Calculated properties

[r²SCAN on r²SCAN+rVV10 geometries] TiO₂(101) (anatase, clean surface), surface Ti atom (bonded to 5 O, and to N of the adsorbate; 0.8 Å below the adsorbate-free surface's top heavy atom) beside intact adsorbed aniline, coverage = 0.86/nm2: initial-state Bader charge of Ti (no core hole) = 2.28 e
[HISS] indium gallium zinc oxide (InGaZnO₄) (No. 10), nearest-neighbor N_O–V_Zn pair, cation-ordered structure, O site coordinated by 2 Ga + 2 Zn, average distance 2.03 Å, total magnetic moment 0 μB for q = -1 and 1 μB for q = -2, metastable configuration for q = -1 (remark: one charge is never the lowest (negative U); a lower electronic state was found; this method missed its lab check): ε(-/2-) − Ev = 1.04 eV, Ec − ε(-/2-) = 3.00 eV
[harmonic transition-state theory on RPBE//rev-vdW-DF2] reaction ZrCl* + H* → Zr* + HCl* on Al-terminated D023-ZrAl3(110) (remark: a lower minimum lies just before the saddle; no saddle was found on the path): log10 of the forward rate constant in s⁻¹ at 200 °C, per site at unit coverages = -13.0, log10 of the forward rate constant in s⁻¹ at 300 °C, per site at unit coverages = -8.2, log10 of the forward rate constant in s⁻¹ at 400 °C, per site at unit coverages = -4.7
[PBEsol on r²SCAN+rVV10 geometries] freestanding anatase (I41/amd) TiO₂ (101) slab with 6 cation layers, 2×1 supercell, non-passivated, 2 Sm_Ti and 1 V_O in each 39 Å² cell, dopants placed in the outermost cation layer (remark: not checked against measurements): solution energy (taking up bixbyite Sm2O3 and giving off rutile TiO2) = 0.614 eV per Sm, doping-induced change in the vacuum level difference (dopant-side surface minus opposite surface) = -1.51 eV
[TASK] interstitial oxygen near the interface between amorphous ZrO₂ and the underlying amorphous Al₂O₃, d = 4.4 Å into a-ZrO₂ (interface 2), coordination 2 O + 1 Zr for charge +2 and 3 Zr for charge -2 (remark: one site in one model; shallow levels aren't counted; includes a wider rearrangement of the stack; the defect moves or rebonds away from this site; its depth differs with its charge): stable defect charge at EF − EV = 0, with EV that of a-ZrO₂ = 1 e, most stable charge state when EF lies at the CBM of a-ZrO₂ = -2 e
[r²SCAN+rVV10 on r²SCAN geometries] Ni atom inserted into amorphous GeO₂, q = +3, EF = Eg/2 above the VBM, average of the lowest-energy sites of all cells (remark: not checked against measurements; a learned potential made the glass; charge or spin leaves the guest in some cells; an electronic state is unsure): solution energy referenced to bulk Ni = 2.94 eV, solution energy relative to a free Ni atom = -1.91 eV
[r²SCAN+rVV10//rev-vdW-DF2] reaction MoCl₅* + SiI₃* → MoCl₄* + SiClI₃* on tetragonal MoSi₂(110) with a mixed Mo/Si termination (remark: the same calculation in rev-vdW-DF2 missed its lab check): activation barrier from reactants adsorbed at infinite separation = 1.10 eV
[r²SCAN ΔSCF on r²SCAN+rVV10 geometries] Ru(0001)-p(2×2)-O (θ = 1/4, hcp sites), surface Ru atom (bonded to 9 Ru, and to 2 C of the adsorbate; 1.0 Å below the adsorbate-free surface's top heavy atom) beside intact adsorbed Pt(MeCp)Me3, coverage = 0.99/nm2 (remark: its lab check passed, but had no case like this; partly dissociated, with a bond stretched by over 18%): binding energy of the Ru 3d5/2 photoemission line (zero at the Fermi level, calibrated using one measured line) = 279.58 eV, XPS chemical shift of Ru 3d5/2 from the substrate component = -0.41 eV, initial-state component of the Ru 3d5/2 binding energy shift with respect to the substrate line = -0.37 eV, core-hole screening contribution to the Ru 3d5/2 BE shift relative to the substrate signal = -0.04 eV
[PBEsol ΔSCF on r²SCAN+rVV10 geometries] hydroxylated wz-ZnO(0001) (5.6 μ-OH nm⁻²), Cl atom (in ClHOSn; bonded to Sn) of the adsorbed product of the step O-SnCl3* + H2O → O-SnCl2(OH)* + HCl (earlier: SnCl4 binds at O-H and loses Cl as HCl), coverage = 0.92/nm2 (remark: not checked against measurements; the slab has an unscreened polarization field; the product may have lower forms; less sure, as electrons probably drifted into a level that the hole pulls down): ΔBE(Cl 2p3/2) vs. Cl bonded to Sn in SnCl₄(g) = -4.02 eV
[DFT (r2SCAN)] silicon dangling-bond defect with one germanium, one oxygen and one silicon neighbor close to the interface of SiO₂ on Si₀.₅Ge₀.₅(001) strained to the silicon lattice constant, 0.7 Å into the Si0.5Ge0.5 from interface 2, total charge 0, reaction: Si• + H2O → Si-OH + H (remark: one path at one site in one model; the released atom ends up bonded, not free; the bonds that change differ from those named; only one step of a longer route, starting from an intermediate; not checked against measurements): ΔETS vs. DB⁰ + H₂O(g) = 0.58 eV, energy change from the isolated neutral dangling bond and gaseous H₂O to the final state = -0.25 eV
[r²SCAN+rVV10] glassy La₂Hf₂O₇, reaction La-O + HF → La-F + H-O of one molecule with one La-O bond, lowest-lying among such bonds considered (remark: this method missed its lab check on reaction energies; a learned potential made the glass; the search is unsure in glasses with a metal): net reaction energy E_rxn (reference: molecule in vacuum and empty glass matrix, negative values favorable) = -2.29 eV
[optB88-vdW//rev-vdW-DF2] reaction Ir(Cp)* + O* → Ir(cyclo[CCHCHCHCH])* + OH* on Ir(100) (remark: the same calculation in rev-vdW-DF2 missed its lab check): activation barrier from reactants adsorbed at infinite separation = 1.54 eV
[r²SCAN+rVV10] (101)-oriented α-cristobalite SiO₂ with a single-silanol surface concentration of 4.9 × 10¹⁴ cm⁻², O atom (in C6H15O6Si; bonded to H and O; accepting an H bond from O, donating an H bond to O) of the adsorbed product of the step O-Si(OEt)3* + O3 → O-Si(OEt)2(OCHMe-OOOH)* (earlier: Si(OEt)4 binds at O-H and loses OEt as EtOH), coverage = 0.61/nm2 (remark: the product may have lower forms): interatomic distance between bonded O and H atoms = 0.98 angstrom, r(O-O) = 1.41 angstrom, H···A contact length of the accepted hydrogen bond (D = O) = 1.80 angstrom, H···O hydrogen-bond length (as donor) = 2.10 angstrom, height relative to the topmost heavy atom of the surface before adsorption = 1.8 angstrom
[DD-r²SCAN] cubic diamond (carbon), In_C defect, net magnetization 2 μB (q = +1), 1 μB (q = 0) (remark: such values missed their lab check): Franck–Condon shift dFC in charge state +1, from the geometry of charge state 0 = 0.18 eV, electron–phonon coupling strength (Huang–Rhys factor) in charge state +1, from the geometry of charge state 0 = 2.6, effective phonon energy at charge +1, +1/0 configuration coordinate = 67 meV, Franck–Condon shift dFC in charge state 0, from the geometry of charge state +1 = 0.21 eV, electron–phonon coupling strength (Huang–Rhys factor) in charge state 0, from the geometry of charge state +1 = 2.7, effective phonon energy at charge 0, +1/0 configuration coordinate = 78 meV
[DFT (r2SCAN)] amorphous In-Ga-O with In:Ga = 1:1, Ga atom (bonded to 4 O; 3.70 Å from the defect) at an O vacancy (charge 0; the missing O was bonded to 3 Ga; nearest metals Ga at 1.4 Å, Ga at 1.9 Å, Ga at 2.3 Å, In at 3.4 Å and Ga at 3.7 Å) (remark: such values missed their lab check; a learned potential made the glass): ⁷¹Ga quadrupole coupling constant (C_Q) = 13.6 MHz, electric field gradient asymmetry parameter = 0.72
[RPBE] copper (Cu) (No. 225), ordered alloy with Y on 1 of 16 Cu sites, neutral Cu₁₅Y cell of space group Im-3m, uniaxial tension along [110], other stress components relaxed: σ_true (tension, ε = 6.8%) = 2.41 GPa, σ_true (tension, ε = 7.5%) = 2.32 GPa, σ_true (tension, ε = 10%) = 1.68 GPa